Computed values

When Fe12O13 [P1] is calculated with r²SCAN+U, the bulk-to-shear modulus ratio is 2.41, the longitudinal sound velocity vL is 6.69 km/s, the transverse sound velocity is 3.46 km/s, the average sound velocity is 3.87 km/s, the Debye temperature is 527 K and the κ_min is 1.6 W/(m·K).

We ran r²SCAN on Rh₂BaGeAs [I4mm, tetragonal] (remark: metallic, and in good metals electrons carry most of the heat) and found that its bulk-to-shear modulus ratio is 1.87, its longitudinal sound velocity vL is 4.21 km/s, its transverse sound velocity is 2.35 km/s, its average sound velocity is 2.62 km/s, its Debye temperature is 280 K and its κ_min is 0.64 W/(m·K).

We ran r²SCAN+U on NiSrF₅ [P2₁/c, monoclinic] and found that its bulk-to-shear modulus ratio is 1.67, its longitudinal sound velocity vL is 4.29 km/s, its transverse sound velocity is 2.47 km/s, its average sound velocity is 2.75 km/s, its Debye temperature is 350 K and its κ_min is 0.94 W/(m·K).

When IrBa₂Si [R3m, rhombohedral] is calculated with r²SCAN+rVV10 (remark: metallic, and in good metals electrons carry most of the heat), the bulk-to-shear modulus ratio is 4.02, the longitudinal sound velocity vL is 2.38 km/s, the transverse sound velocity is 1.03 km/s, the average sound velocity is 1.16 km/s, the Debye temperature is 106 K and the κ_min is 0.23 W/(m·K).